First-principles data

OH-terminated amorphous SiO₂ (4.1 OH nm⁻²), reaction Ru(PhEt)(Et-chd) → Ru(PhEt)* + Et-chd (Ru(PhEt)(Et-chd) = (1-ethyl-1,4-cyclohexadiene)(ethylbenzene)ruthenium) at a full inhibitor layer of bis(dimethylamino)dimethylsilane (bound by SiMe2(NMe2)2 + H* → SiC4H12N* + C2H7N; 2.1 per nm²), at a gas pressure of 10 Pa, in a 1.45 nm² simulation cell; transition-state theory on rev-vdW-DF2//r2SCAN+rVV10 (remark: not checked against measurements; a spectator ligand has slipped on or left its metal; from a constrained structure, not a true saddle; one patch of a glass that a learned potential made; other bonds change too; the slab has a lower form; the true top may be higher; with estimated vibrations); log10(r_net / s⁻¹) per site at 150 °C, competing reactions neglected -30.5; log10(r_net / s⁻¹) per site at 250 °C, competing reactions neglected -25.1; log10(r_net / s⁻¹) per site at 350 °C, competing reactions neglected -21.4
Fe–W pair (neutral atoms, isolated), lowest-energy state found, zero impact parameter, as a function of c.m. collision energy; scalar-relativistic Hartree-Fock (remark: not checked against measurements; lacks spin-orbit coupling, which matters here); minimum interatomic separation R_min in a collision at 10 eV 1.644 Å; minimum interatomic separation R_min in a collision at 30 eV 1.325 Å; minimum interatomic separation R_min in a collision at 100 eV 1.057 Å
MoP (molybdenum monophosphide) [P-6m2, no. 187], freestanding 0.44-nm-diameter nanowire oriented along the [10-10] direction, wire stoichiometry Mo₃P₃, 6 atoms in the 1D unit cell; r²SCAN; fractional coordination loss 1 − ⟨Z⟩/Z_bulk of the ideal cut (neighbors within 2.94 Å) 56 %; fraction of atoms with CN < CN_bulk in the ideal bulk-truncated structure 100 %
gas-phase reaction MoCl3(OiPr)2 → MoCl2(OiPr)2 + Cl; a collision-limit estimate on CCSD(T)//PBE0-D3(BJ) (remark: not checked against measurements); upper limit of log10 k∞ (k∞ in s⁻¹) at 200 °C -12.5; upper limit of log10 k∞ (k∞ in s⁻¹) at 300 °C -7.3; upper limit of log10 k∞ (k∞ in s⁻¹) at 400 °C -3.7
monoclinic hafnium(IV) oxide, interstitial W (Wᵢ), charge +3, spin 1/2, about C1 symmetry, nucleus: Hf with 7 O at 2.07 to 2.21 Å, 2.85 Å from the atom with the most spin; HSE06; Voronoi spin population of the atom 0.083 electrons; spin-up minus spin-down p occupation in the atom's PAW sphere 0.002 electrons; d-orbital spin population in the atom's PAW sphere 0.059 electrons
substitution step from [Sb(HO₂)₂(OH)₄]⁻ to [Sb(HO₂)₃(OH)₃]⁻ in water (H₂O₂ consumed, H₂O released), ligand, in any protonation state: peroxide; r2SCAN-D4/SMD//B3LYP-D4 with 12 explicit outer waters (remark: not checked against measurements, and ωB97M-V/SMD's mean absolute error on binding constants is 1.8 log units); logarithm of the equilibrium constant (log_10 K) at 25 °C -1.0
wurtzite AlN [P63mc], Al on N's site, charge -2, atom: N with 4 Al at 1.83 to 1.94 Å, 3.3 Å from the defect; HSE06 ΔSCF on r2SCAN geometries (remark: such values missed their lab check); ΔE_B(N 1s) relative to the perfect crystal -1.33 eV
HCOO/Mo(110), slab cell with a surface area of 1.12 nm²; rev-vdW-DF2; work function Φ at 11.6 nm⁻² 6.27 eV; layer-averaged Bader charge of the adsorbates at a surface density of 11.6 nm⁻² -0.74 e
ALD surface step Cu(CH₃N(CH₃)CH₂C(CH₃)O)* → Cu* + CH₃N(CH₃)CH₂C(CH₃)O* on the Al-terminated θ-CuAl₂(001) slab; harmonic transition-state theory on r2SCAN+rVV10//rev-vdW-DF2 (remark: the same calculation in rev-vdW-DF2 missed its lab check on barriers; the saddle has no imaginary mode on a rigid slab); log10 of the forward rate constant in s⁻¹ at 200 °C 7.6; log10 of the forward rate constant in s⁻¹ at 300 °C 8.5; log10 of the forward rate constant in s⁻¹ at 400 °C 9.2
WAl5 [P6322], (10-11) surface, outer planes as cut: Al/Al/Al/Al at depths of 0.0/0.3/0.6/1.0 Å, number 2 by rising energy of 3 such terminations, which differ deeper down; RPBE//rev-vdW-DF2 (remark: not checked against measurements); γ_surf (at mid-range chemical potentials) 1.35 J m⁻²
wurtzite GaN with Zn on 6.25% of the cation sites and compensating vacancies on 2.08% of the N sites, stress-free, one quasi-random Ga45Zn3N47 cell, single domain; HSE06 (remark: the same calculation in r2SCAN+rVV10 missed its lab check); piezoelectric coefficient d33 2.8 pm/V; piezoelectric coefficient d31 -1.4 pm/V; piezoelectric coefficient d15 -3.2 pm/V; d33,f with in-plane substrate clamping, along c 2.11 pm/V
clean Mo(110) vs. hydroxylated m-ZrO₂(-111) with 4.5 bridging OH/nm², initial uptake of MoCl5 after the inhibitor pyridine (100 Pa; a layer with a one-molecule gap in each cell wherever it stays), 10 Pa precursor partial pressure; transition-state theory on optB88-vdW//r2SCAN+rVV10 (no better than guessing on published processes) (remark: r2SCAN+rVV10 missed its lab check on sticking probabilities; first steps on ideal surfaces, not a film's selectivity; the limits are for a further step that takes 1 s or no time; this approach missed its lab check on selectivity; uptake on Mo(110) may be too high; uptake on ZrO2 may be too high); log10 uptake-rate ratio, Mo(110) over ZrO₂, at 550 °C (lower bound) -2.6; orders of magnitude by which uptake on Mo(110) is faster than on ZrO₂ at 550 °C, upper limit 0.0
Al(111) with 3.6 Br/nm² on the terrace, etch step *AlBr + *Br → AlBr2(g) (the Al is an adatom, and takes Br from the terrace), 1.10 nm² slab cell; RPBE//r2SCAN+rVV10 (remark: not checked against measurements; another form of the site takes a further ligand with no barrier; the saddle may be that of another motion); transition-state energy relative to the initial state of the path 0.05 eV; transition-state energy relative to the adsorbed products 0.36 eV
gas-phase electron-impact reaction e + GeH₂Br → GeH₂⁺ + Br + 2e with the cation as loosely bound fragments; CCSD(T)//ωB97X-D3(BJ) (remark: not checked against measurements); thermochemical threshold E_th(0 K) 11.27 eV
In-Ga-Zn oxide (amorphous, 1:3:2 metal atomic ratio), O atom (bonded to 1 In and 2 Ga; 2.88 Å from the defect) at an O vacancy (charge +2; the missing O was bonded to 1 In, 1 Ga and 1 Zn; nearest metals Zn at 1.7 Å, Ga at 2.0 Å, In at 2.3 Å, Ga at 2.6 Å and Ga at 2.8 Å); HSE06 on r2SCAN geometries (remark: such values missed their lab check; a learned potential made the glass); ¹⁷O C_Q 4.52 MHz
gaseous Ru(PhEt)⁺, cation of: (ethylbenzene)ruthenium; ωB97M-V//ωB97X-D3(BJ); ground state multiplicity M 2
atomic H adsorbed on bare Cu2O(111), coverage 0.81 per nm²; HSE06-D3//r2SCAN+rVV10 (remark: not checked against measurements; distant slab atoms move, so it may depend on the cell's size; the surface is metastable, as it has a lower form); adsorption energy, defined as E(adsorbate/surface) − E(surface) − E(free adsorbate) -2.09 eV; E_ads (vs. ½ H₂) 0.18 eV
unsupported 12-cation-layer ZrO₂ (011) slab cleaved from the centrosymmetric orthorhombic Pbcn phase, hkl relative to a 5.0 Å × 5.6 Å × 5.2 Å cell, unpassivated; r2SCAN+rVV10 (remark: not checked against measurements; the Pbcn crystal isn't quite a minimum; the film left that phase as it relaxed, and what it became depends on the search); interlayer spacing between cation layers 1 and 2 (numbered from the surface, averaged over both faces) 1.325 Å; interlayer spacing between cation layers 2 and 3 (numbered from the surface, averaged over both faces) 2.035 Å; interlayer spacing between cation layers 3 and 4 (numbered from the surface, averaged over both faces) 1.704 Å; interlayer spacing between cation layers 4 and 5 (numbered from the surface, averaged over both faces) 1.794 Å; interlayer spacing between cation layers 5 and 6 (numbered from the surface, averaged over both faces) 1.769 Å; interlayer spacing between cation layers 6 and 7 (numbered from the surface, averaged over both faces) 1.780 Å
amorphous Al2O3 with 7.2 OH per nm², reaction O-H* + Zr(NMe2)4 → O-Zr(NMe2)3* + HNMe2 (Zr(NMe2)4 = tetrakis(dimethylamido)zirconium), 1.11 nm² cell, gas at 10 Pa; transition-state theory on rev-vdW-DF2//r2SCAN+rVV10 (remark: this method missed its lab check on sticking probabilities; crowded by its periodic images; includes a surface proton's move; one patch of a glass that a learned potential made; the slab has a lower form); log10(r_net / s⁻¹) per site at 150 °C, competing reactions neglected 4.2; log10(r_net / s⁻¹) per site at 250 °C, competing reactions neglected 4.1; log10(r_net / s⁻¹) per site at 350 °C, competing reactions neglected 4.0; log10(r_net / s⁻¹) per site at 450 °C, competing reactions neglected 3.1
a-InGaZnO₄ at a low density of 5.24 g/cm³, O atom (bonded to 3 In; 3.18 Å from the defect) at interstitial H (charge -1; as a hydroxyl; nearest metals In at 2.6 Å, In at 2.6 Å, Ga at 2.7 Å, Ga at 2.8 Å and In at 2.8 Å); r²SCAN (remark: not checked against measurements; a learned potential made the glass; metals trap two of the electrons, and in HSE06 such forms are almost never as stable as charge +1; without the cell's charged background, about 0.2 eV higher per unit of positive charge; with the core hole its sign may differ); initial-state O 1s binding energy relative to the average for oxygen in the defect-free film 0.04 eV; O 1s binding energy shift in the initial-state approximation, relative to the same atom without the defect -0.09 eV
wet-etch step in which HF in water breaks the Si-Ge bond of the SiGe cluster model SiH₂(OH)-Ge(SiH₃)₃, 3 added explicit waters, c(etchant) = 1 mol/L, along the associative path; LC-ωPBE-D3(BJ)/SMD//B3LYP-D4 (remark: this method missed its lab check; the change with temperature is unreliable; ωB97M-V's barriers for Ge and SiGe are far above those from measured etch rates); log10 of the per-bond transition state theory rate in s⁻¹ at 80 °C in 1 M etchant 1.7
Ir(111) at zero adsorbate coverage, etch step HCl(g) → Cl (on 1 Ir) + H (on 1 Ir) (HCl breaking its H-Cl bond), 1.02 nm² slab cell; rev-vdW-DF2//r2SCAN+rVV10 (remark: not checked against measurements); binding energy of the reactant on the surface before reaction (negative if bound) -0.22 eV; product energy with respect to the separated reactants -1.00 eV
V_N in a TiN(001)/a-ZrO₂/TiN(001) stack, at interface 1, in the electrode monolayer next to the oxide, with 5 Ti–defect bonds, 8.6×10¹³ cm⁻²; LAK (remark: one site in one model; not checked against measurements); E_f(E_F,electrode) relative to molecular N₂ 2.95 eV
gas-phase dissociative ionization e⁻ + BH2(NMe2) → BH2⁺ + NMe2 + 2 e⁻; r2SCAN-D4//ωB97X-D3(BJ) (remark: not checked against measurements); thermochemical threshold E_th(0 K) 13.87 eV